DFT results

crystal, system, functional, remark, min E_seg vs. substitutional solute in bulk RuAl (E_seg < 0: segregation favored) [eV]
Sn_Ru at the Σ3 (112)[1-10] STGB in CsCl-type RuAl, A = 0.87 nm² per solute, RPBE, not checked against measurements, -0.62